With G0W0 with spin-orbit coupling, we obtain for aluminum oxyiodide in Pca2₁, No. 29 a computed Eg of 4.00 eV.
With hybrid DFT (HSE06), we obtain for BiBaO₂Br in P4/mmm, No. 123 a computed minimum direct band gap of 3.03 eV.
Calculations on CrLi₄O₄ in Cmcm, No. 63 with a test of r2SCAN's magnetic order (no splitting calculated) yield an average altermagnetic spin splitting (HSE06) of 0.000 eV.
With DFT (r2SCAN), we obtain for RbP₂N₃F₂ in P31m, No. 157 a volume of 14.4 Å³ per atom.
Calculations on Tb3Fe5O12 in Ia-3d with r2SCAN+U yield an E_form of -2.60 eV per atom.
With DFT (r2SCAN), we obtain for tantala in Pmmn, No. 59 a bulk modulus of 215 GPa.
Calculations on Mo₃RbTe₃ in P6₃/m, No. 176 with r2SCAN+rVV10 yield a bulk modulus of 34 GPa.
Calculations on Al₂MgSc in Fm3̄m, No. 225 with DFT (r2SCAN) yield a magnetic moment of 0.00 μ_B/atom.
Calculations on LiNbO3-type lithium tantalate with DFT (PBE) yield a mass per unit volume of 7.23 g/cm3, an energy relative to competing phases of -34 meV/atom and a cohesive energy Ec of 6.53 eV per atom. In experiments on it, the density is 7.454 g/cm³ (R3c).
With DFT (r2SCAN), we obtain for PtIrRh₂ in P3m1, No. 156 a magnetic moment of 0.00 μ_B/atom.
Calculations on Ta₅B₃N in Cmcm, No. 63 with DFT (r2SCAN) yield a mass per unit volume of 14.77 g/cm3, an energy relative to competing phases of 73 meV/atom, a cohesive energy Ec of 7.88 eV per atom and a total DOS at the Fermi energy of 0.20 per eV per atom.
With DFT (r2SCAN), we obtain for Be₂GdGeSi in I4mm, No. 107 an E_form of -0.34 eV per atom.